First-principles data

## GaAs (gallium arsenide) (F-43m), N_As substitutional defect at a 30° Shockley partial with As core, Burgers vector 1/6⟨112⟩, line along ⟨110⟩, glide plane (111), core structure: glide set, with its core atoms paired along the line, one defect per 16.0 Å of line
HSE06 on r²SCAN geometries results
remark: not checked against measurements; includes the potential of a charged line, which depends on the cell
transition level above the bulk valence band (0/-2, at the core): 0.68 eV

## CSi (F-43m), substitutional B on the Si site at a perfect screw dislocation, Burgers vector 1/2⟨110⟩, line along ⟨110⟩, core structure: glide set, reconstructed with a double period, one defect per 12.3 Å of line
r2SCAN results
remark: not checked against measurements
transition level above the bulk valence band (+1/0, at the core): 1.15 eV
transition level above the bulk valence band (0/-1, at the core): 1.28 eV
transition level above the bulk valence band (+1/0, in the bulk): 0.01 eV
transition level above the bulk valence band (0/-1, in the bulk): 0.13 eV

## Si (Fd-3m), interstitial germanium atom at a pure-edge Lomer dislocation, Burgers vector 1/2⟨110⟩, line along ⟨110⟩, glide plane (001), core structure: 5/7 ring, one defect per 15.4 Å of line
r2SCAN results
remark: not checked against measurements; the crystal between the cell's cores is strongly sheared
transition level above the bulk valence band (0/-1, at the core): 0.41 eV
transition level above the bulk valence band (+2/0, in the bulk): 0.42 eV